Compound & System & Theory & Remark & Mass-weighted displacement ΔQ between the charge states (+4/+3) [amu^½ Å] & Largest displacement of an atom between the charge states (+4/+3) [Å] \\
\hline
sapphire (alumina) & $\mathrm{N_{O}}$ center, total spin moment of 1 μB in the +4 charge state and 0 μB in the +3 charge state & DD-r2SCAN & it has rearranged away from the named sites; the same atoms are lower as another defect; an unsure charge correction & 1.95 & 0.24 \\